At the r²SCAN level, Zr2CO (R-3m) (at 2 GPa) shows a phonon-limited resistivity at 300 K of 16.5 μΩ cm. At the r²SCAN level, Ca1 Cu1 (Cmcm) shows a phonon-limited resistivity at 300 K of 9.3 μΩ cm. According to r²SCAN, Pt1 Rh1 Ta1 (Imm2) has a phonon-limited resistivity at 300 K of 21.2 μΩ cm. According to PBEsol, Ru3 W1 (Pmmn) has a phonon-limited resistivity at 300 K of 24.1 μΩ cm. According to r²SCAN, ScHfIrAg (F-43m) (on the lattice of ScHfIrRh) has a phonon-limited resistivity at 300 K of 36.1 μΩ cm. At the r²SCAN level, N1 Ta1 Ti1 (P31m) shows a phonon-limited resistivity at 300 K of 55.6 μΩ cm. According to PBEsol, C1 Ga2 Hf4 N1 (P-3m1) has a phonon-limited resistivity at 300 K of 27.3 μΩ cm. At the r²SCAN level, In1 La2 Mg1 N1 (P4/mmm) (remark: doubtful) shows a phonon-limited resistivity at 300 K of 57.5 μΩ cm.